Calculated properties

According to r2SCAN+rVV10, Co2RuTa4Se12 in C2/m has a field gradient Vzz (Co) of -4.76 ×10²¹ V/m², a field gradient's asymmetry (Co) of 0.59, a quadrupole coupling size (Co) of 48.3 MHz, a highest NQR line (Co) of 9.99 MHz, a field gradient Vzz (Ru) of 11.7 ×10²¹ V/m² and a field gradient's asymmetry (Ru) of 0.10.
At the r2SCAN+SOC level, CGeO₇Y₂ in P1̄, no. 2 shows a valence spin splitting of 0.00 meV, a valence spin splitting coefficient α of 0.00 eV Å, a conduction spin splitting of 0.00 meV and a conduction spin splitting coefficient α of 0.00 eV Å.
At the r2SCAN meta-GGA level, GeLi₂O₂S₂Sr in C2, no. 5 shows a quadrupole coupling size (S) of 21.9 MHz and a highest NQR line (S) of 11.0 MHz.
At the r2SCAN+rVV10 level, K₂NiSe₂ in Immm, no. 71 shows a nearest neighbours (Ni–Se) of 2.36 Å and a nearest neighbours (K–Se) of 3.32 Å.
According to r2SCAN shifted to the HSE06 gap, KS₄SiTm in P2₁, no. 4 (remark: 4f levels left out) has an onset of direct absorption at 1 per μm of 4.21 eV, a computed onset above band gap of 0.25 eV, an onset of direct absorption at 10 per μm of 4.67 eV, a direct absorption at 589 nm of 0.00 per μm and an efficiency of an ideal solar cell 0.5 μm thick by direct absorption of 0.0 %.
According to r2SCAN meta-GGA, AlB₄CrMn₂ in Pmmm, no. 47 has a formation energy of -0.40 eV per atom.
According to r2SCAN+rVV10, CeRb₂S₆U₂ in C2/m, no. 12 has a volume of 31.1 Å³ per atom.
At the r2SCAN meta-GGA level, AsHPd₂Sr in Cmcm, no. 63 shows a mean Bader basin volume (Sr) of 18.0 Å³, a mean Bader basin volume (Pd) of 19.8 Å³, a mean Bader basin volume (As) of 19.1 Å³ and a mean Bader basin volume (H) of 6.6 Å³.